Compound, Case, Theory, Remark, Result
fragmentation of surface-bound Ru(acac)(CO) into Ru(CO) and acac adsorbates on ruthenium (10-11), acac: acetylacetonate, harmonic transition-state theory on RPBE//rev-vdW-DF2, "the barrier may be too low, as DFT didn't follow the whole path", decadic logarithm of the forward rate coefficient in s⁻¹ at 200 °C 5.1; decadic logarithm of the forward rate coefficient in s⁻¹ at 300 °C 6.5; decadic logarithm of the forward rate coefficient in s⁻¹ at 400 °C 7.5; base-10 logarithm of the per-site reverse rate constant in s⁻¹ at 300 °C and unit coverages 6.7
"near-interface dangling-bond defect on a Si atom bonded to three other Si atoms, in HfO2/SiO2 on (001) silicon", "0.6 Å into the Si from interface 4, the lower (001) face of Si against SiO2, total charge 0, reaction: Si• + H2 → Si-H + H", HISS, "one path at one site in one model; the released atom ends up bonded, not free; an end point may not be fully relaxed; the same calculation in HSE06 missed its lab check", energy of the initial state with respect to the neutral dangling bond plus free H2 0.28 eV; reaction energy for infinitely separated reactants and products 1.15 eV